junction of amorphous HfO2 and amorphous SiO2 between TiN(001) slabs with its oxygen content raised by 1.7 atoms per square nanometer, N atom (bonded to 5 Ti at 2.07 to 2.19 Å and 1 La at 2.85 Å; bonded to the added La; in the electrode's outer plane against the amorphous HfO2) at La on Hf's site (2.9 Å into the amorphous HfO2 from the electrode's outer plane) in a stack by r2SCAN ΔSCF (remark: atoms' shifts narrowly missed their lab check; one small model of the interface; includes a wider rearrangement of the stack) => N 1s binding energy relative to the Fermi level, calibrated to one measured line 396.78 eV, N 1s CLS vs. the average BE in the defect-free electrode interior -0.39 eV
amorphous InGaZnO4 of low density (5.24 g/cm³), metal atom (of those within 4 Å) whose 1s level changes most at interstitial H (charge +1) by HSE06 on r2SCAN geometries (remark: such values missed their lab check, which had only other elements; a learned potential made the glass; some sites include a lasting rearrangement of the glass) => average absolute ¹¹⁵In quadrupole coupling constant C_Q over 6 sites occupied by In 241 MHz, ¹¹⁵In nuclear quadrupole coupling constant C_Q (absolute value, minimum over 6 indium sites) 157 MHz, ¹¹⁵In C_Q magnitude (max. of 6 In sites) 271 MHz, 1σ spread in the magnitude of C_Q(¹¹⁵In) across 6 In sites 42 MHz
nitrided SiO2 on the (11-20) face of 4H-SiC, C atom (bonded to 3 Si at 1.84 Å; 0.0 Å from the defect's centre; 0.8 Å into the 4H-SiC from the interface) at a C dangling bond (backed by three Si) (charge 0; spin moment 1 μB; 0.8 Å into the 4H-SiC from the interface) in a stack by HSE06 hybrid DFT (remark: one small model of the interface) => IAO-derived net atomic charge q(C) in the ground state -0.87 e
molybdenum phosphide (MoP) in P-6m2, No. 187, unsupported 1.75-nm-thick nanosheet with (0001) faces, made, 11 atomic layers thick, Mo-terminated top and bottom, top side covered with 5.5 ordered N adatoms per nm² by r2SCAN meta-GGA => relaxed interlayer spacing d_1,2 (layers numbered from the top) 1.573 Å, relaxed interlayer spacing d_2,3 (layers numbered from the top) 1.592 Å, relaxed interlayer spacing d_3,4 (layers numbered from the top) 1.590 Å
4H-silicon carbide, defect pair of an oxygen atom occupying a carbon lattice site and a vacant silicon site, hk pair with h on the C sublattice and k on the Si sublattice, net magnetic moment 1 μB when the charge is -1 and 0 μB when it is -2 by r2SCAN + one-dimensional multiphonon theory with HSE06 coupling (remark: the carrier changes its orbital on the way; such values missed their lab check badly, and real capture can be far faster) => direct MPE electron capture cross section at 300 K (initial charge -1) 5.1e-19 cm²
monoclinic HfO2(010) between Pt(111) electrodes, Hf atom (bonded to 6 O at 2.00 to 2.23 Å; 3.0 Å into the monoclinic HfO2(010) from the electrode's outer plane) in a stack by LAK ΔSCF on r2SCAN geometries (remark: atoms' shifts narrowly missed their lab check; one small model of the interface; the oxide's binding energies are probably too high) => Hf 4f XPS binding energy difference (solid vs. Fermi level minus gas-phase HfF4 vs. vacuum level) -9.05 eV
the reaction TiBr2* + H* → TiBr* + HBr* on Si-terminated C54-TiSi2(111) by rev-vdW-DF2 => titanium-bromine distance in the activated complex (bond being broken) 3.97 Å, r(Br···H) of the newly forming bond in the transition structure 1.47 Å, TS imaginary mode frequency with a frozen slab (absolute value) 17 cm^-1, Q_ads^TS (Bader, net) 0.62 e, ΔZPE‡ (forward) -0.02 eV
CH3NCH adsorbed on the ScSi (010) face terminated by scandium and silicon (c axis shortest, b axis longest) by rev-vdW-DF2 => Bader charge on the adsorbate (net) -1.78 e, work function shift on adsorption at 1 adsorbate per 1.16 nm² -0.04 eV, highest unscaled harmonic adsorbate frequency ω_max 2984 cm^-1
anatase TiO2 co-doped with 1 Sc and 1 V on Ti sites per 16 formula units, most stable configuration found, cell and ions fully relaxed, P1 symmetry, ideal anatase axes (a ≤ b), single-domain response at fixed strain, T = 0 K by DFT (PBEsol) (remark: the same calculation in r2SCAN+rVV10 missed its lab check; the cell is polar, so this may be a frozen ferroelectric's response) => dielectric constant along a between fields of ±1 MV/cm 63.9, ΔPa at E = 1 MV/cm (stiffer polarity) 5.55 μC cm⁻², stored energy density ∫E dP from 0 to 1 MV/cm along a, in the stiffer sense 2.69 J/cm³, induced polarization along the a axis at 1 MV/cm for the softer field polarity 5.58 μC cm⁻², stored energy density ∫E dP from 0 to 1 MV/cm along a, in the softer sense 2.69 J/cm³
intermediate of the gas-phase ligand exchange Ru(C2H5)Cp(CO)2 + Al(CH3)3 → Ru(CH3)Cp(CO)2 + Al(C2H5)(CH3)2, S = 0, new bonds formed and old bonds not yet broken by PW6B95-D3(BJ)//ωB97X-D3(BJ) (remark: not checked against measurements) => 298 K enthalpy referenced to the isolated reactants 103.6 kJ/mol
Pt2Al3 in P-3m1, No. 164, Pt–vacancy pair on the Al sublattice by DFT (PBEsol) (remark: the same calculation in r2SCAN missed its lab check on diffusion in compounds; its lowest form is 2 × Al vacancy plus Pt interstitial; a lower path may exist) => c-axis migration barrier 1.37 eV, c-axis diffusion activation energy Q, E_f + Em, stoichiometric composition at 300 °C 5.52 eV, saddle-point energy relative to the unreconstructed defect, along c 1.14 eV
bare W(110), reaction Hf(NMe2)4 → C8H23HfN4* + H* (by C-H scission; Hf(NMe2)4 = tetrakis(dimethylamido)hafnium) at a full inhibitor layer of butanoic acid (bound by nPrCOOH → C4H7O* + O* + ½ H2; 4.0 per nm²), 1.48 nm² cell by r2SCAN+rVV10 (remark: an unconfirmed saddle) => Bader net atomic charge of the reacting W at the saddle point 0.79 e, Bader net atomic charge of the reacting C at the saddle point 0.54 e, Bader net atomic charge of the reacting H at the saddle point -0.29 e
gas-phase dissociative electron attachment e⁻ + Ga(CH2Ph)Cl2 → Ga(CH2Ph)Cl + Cl⁻ by r2SCAN-D4//ωB97X-D3(BJ) (remark: not checked against measurements) => thermodynamic threshold (T = 0 K) 0.65 eV
CrB-type calcium monosilicide in Cmcm, No. 63, crystal structure from r2SCAN, cell edges c, a, b in order of increasing length by HSE06 hybrid DFT => G/A (ballistic) across (111) 0.256 ×10¹⁵ S/m²
HfO2:(Gd,Nb) in the polar Pca2₁ phase, on 6.25% and 6.25% of cation sites respectively, zero external stress, one special quasi-random Hf28Gd2Nb2O64 cell, domain-wall-free switching with interchange of the spacer and polar layers by DFT (PBEsol) (remark: not checked against measurements; another path to the same state is lower) => transition-state energy for polarization switching, relative to the initial polar state 77.6 meV per formula unit
amorphous oxide of In and Zn in the atomic ratio 1:1, O atom (bonded to 2 In and 3 Zn; 3.11 Å from the defect) at interstitial H (charge -1; as H on metal; nearest metals Zn at 1.6 Å, Zn at 1.8 Å, In at 2.6 Å, In at 2.8 Å and Zn at 3.2 Å) by r2SCAN meta-GGA (remark: not checked against measurements; a learned potential made the glass; usually not the lowest form at this charge; includes a lasting rearrangement of the glass; without the cell's charged background, about 0.2 eV higher per unit of positive charge; with the core hole its sign may differ) => O 1s binding energy shift in the initial-state approximation, relative to the O mean in the pristine film 0.14 eV, initial-state O 1s core-level shift (CLS) from the same atom's binding energy in the pristine structure 0.10 eV